{"formula": "near-interfacial V_O in an amorphous Hf₀.₅Zr₀.₅O₂/SiO₂ bilayer, both layers amorphous", "case": "site with 2 Hf and 1 Zr neighbors in amorphous Hf₀.₅Zr₀.₅O₂, 2.7 Å away from interface 1", "xc": "HISS", "remark": "one site in one model; the glass itself may hold the carrier; includes a wider rearrangement of the stack; not converged with the cell's size; a lower structure may be missing; the same calculation in HSE06 missed its lab check", "+2/0 CTL referenced to the VBM of amorphous Hf₀.₅Zr₀.₅O₂ [eV]": 5.17}